## an O vacancy holding one H in amorphous In-Ga-Zn oxide (In:Ga:Zn = 1:1:4), mean over sites
HSE06 hybrid DFT results
remark: a learned potential made the glass; not checked against measurements; the RPA puts such levels lower in energy; some of its traps are shallow in r2SCAN, and may ionise in a larger cell
(−/+) CTL below the CBM: -0.69 eV
EC − ε(+1/-1) after any downhill hop in each charge state: -0.75 eV